Calculated properties

compound, symmetry, system, theory, remark, result
SrMgAu5, I-4m2, -, r2SCAN+SOC, -, computed energy band gap 0.00 eV
(010)-oriented YbPd2Si surface, #62, 6.9 Å slab, DFT-PBEsol, -, work function φ 4.07 eV
Pd2Ag5, C2/m, "neutral Pd vacancy, 28-atom cell, Ag-rich", optB88-vdW, doubtful: it includes the strain energy of another functional's geometry, E_form 0.70 eV
LaYInGa, #99, -, DFT-HSE06, -, density of states within about 0.2 eV of the Fermi energy 0.460 states/eV per atom; mean carrier speed at the Fermi energy 5.052 10⁵ m/s
(010)-oriented MgHgSe2 surface, #8, 4.3 Å slab, HSE03, -, valence band maximum below the vacuum level 6.32 eV
TaNb11, -, "film, in (001) orientation,, thickness t ≈ 15 Å", vdW-DF3-opt1, -, work function φ 3.82 eV
thoreaulite (Ta2SnO6), -, "vanadium substitutional on tantalum, sublattice concentration 1/8", DFT-HSE06, -, lattice parameter a 17.16 angstrom; b-axis length 4.840 angstrom; c 5.555 angstrom; average distance from the dopant site to its 6 nearest neighbors 1.933 angstrom; ΔV_atom/V_atom -1.389 %
SnSiGe2, #25, "neutral v(Ge) (site 3 of 6), 32-atom simulation cell", optPBE-vdW, -, largest on-site spin moment 0.000 μ_B
(110)-oriented Cr8Ru surface, #139, 12.1 Å slab, DFT-r2SCAN, -, specific surface energy 3.74 J/m2
Mg4In5Ga, #2, -, MS-PBEl, doubtful: it includes the strain energy of another functional's geometry, heat of formation -0.12 eV per atom
(010)-oriented YGe2NbO6 surface, #38, 6.2 Å slab, HISS, -, computed energy band gap 4.46 eV
Y6SbTe3S2, #12, -, PET-MAD-S 1.6 (machine-learned potential), -, heat of formation -1.77 eV per atom